Calculated properties

* 1T-GeI₂, atomically thin sheet, number of layers: 1: rev-vdW-DF2 ionisation energy 6.08 eV
* TiSi (No. 65), (100)-oriented surface, t_film = 16.3 Å: GGA-PBE WF 3.80 eV
* YSc₂InN₄ (No. 119): RPBE me* 0.30 m_e
* Ag2Cu2Al (R3m), (11-20) surface, 8.4 Å film: GGA-PBEsol (remark: doubtful) DOS within ~0.2 eV of EF 0.358 states/eV per atom
* Nb₂CrCo₃ (No. 194), zinc substitutional on chromium (Zn(Cr)), dopant: Zn, 16.7%: GGA-PBEsol DOS within ~0.4 eV of EF 1.256 states/eV per atom
* CdMg₇S₆Te₂ (No. 156), gold substitutional on magnesium (Au(Mg)) (site 3 of 7), dopant: Au, 4.76%: GGA-PBEsol theoretical widest DOS gap near the Fermi level EF 0.381 eV, theoretical energy gap between occupied and unoccupied states 0.000 eV
* IrO2 (P42/mnm): BLYP enthalpy of formation -0.98 eV per atom; vs experiment: formation enthalpy -240.2 kJ/mol
* Sb₂SSeTe (No. 160), atomically thin sheet, number of layers: 1: PBE+D3(BJ) (remark: doubtful) E_vac − E_CBM 4.45 eV
* Ti₂CrN₃ (No. 71), bismuth substitutional on titanium (Bi(Ti)), dopant: Bi, 25%: SCAN (remark: doubtful) DOS within ~0.4 eV of EF 0.359 states/eV per atom, spin polarization ratio near the Fermi energy -25.62 %, total spin magnetic moment of the cell 3.636 μB, largest on-site spin moment 2.611 μB
* TiNb₃Al₂C₂ (No. 156), boron substitutional on carbon (B(C)) (next to 3 Nb and 3 Ti), 1 of 8 replaced: GGA-PBE substitution energy E_sub 0.83 eV
* InGa₂Al₃N₆ (No. 6), neutral aluminum vacancy defect (Vac(Al)) (site 2 of 3), supercell size: 24 atoms, reference: pure elements: GGA-PBEsol formation energy E_f 8.95 eV
* ZrTiNb (No. 187): PET-OMAD-S (machine-learned potential) enthalpy of mixing ΔH_mix from the P6̄m2 end members ZrTi₂ and ZrNb₂ 1.435 meV per atom
* TlVO₃ (No. 57), nitrogen substitutional on oxygen (N(O)) (site 3 of 3), 1 of 24 replaced: DFT-LDA (remark: doubtful: it includes the strain energy of another functional's geometry) substitution energy E_sub 4.65 eV
* In4AlGaN6 (Cm), neutral In vacancy (site 1 of 4), 36-atom cell: r2SCAN meta-GGA total spin magnetic moment of the cell 3 μB, largest on-site spin moment 0.570 μB
* CaHgF₄ (No. 65): PET-MAD-S 1.6 (machine-learned potential) average volume per atom 16.3 Å³ per atom
* W₄S₃Se₃Te₂ (No. 156), antimony substitutional on tellurium (Sb(Te)) (site 1 of 2), 1 of 6 replaced: r2SCAN+D3(BJ) (remark: doubtful: the moment doesn't fit the electron count, so bands are partly filled on this k-mesh) total spin magnetic moment of the cell 0.500 μB, largest on-site spin moment 0.081 μB